First-principles data

BaYb2Mo4O16 [C2/c, #15] / r2SCAN / J_s: 0.075 T